triclinic C2N2Se2Sn (P-1, #2) / DD-r²SCANH / calculated Eg (direct) 3.380 eV
tetragonal InNScTi2 (P4/mmm, #123) / DFT-r2SCAN / V/N 15.7 Å3/atom
monoclinic C4H9NO4Se (Pc, #7) / r²SCAN+D3(BJ) / min. H–1NN distance 1.024 Å / longest H bond length in the first coordination shell 1.092 Å
Sc4In3Ge (Pmm2) / DFT-r2SCAN / mass density 5.393 g/cm3 / average nearest-neighbor distance 2.861 Å / lattice parameter a 4.047 Å / cell length b 4.259 Å / c 10.66 Å / average In-site bond length (9 nearest neighbors) 2.998 Å
trigonal HfLaO6Sb (P312, #149) / BLYP / V/N 15.5 Å3/atom
hexagonal S2Se2TiW (P-6m2, #187) / LDA (VWN) (remark: doubtful: the average over energy may be far from the value at the Fermi level itself, and can even change the other way) / DOS within ~0.2 eV of EF 0.396 states/eV per atom
mu-Co7Mo6, +1.6% uniaxial strain along [0001] / DFT-r2SCAN / average lateral strain -0.432 %
triclinic C10H8Br2F2N2Pd (P-1, #2) / HISS+SOC / calculated Eg (direct) 4.370 eV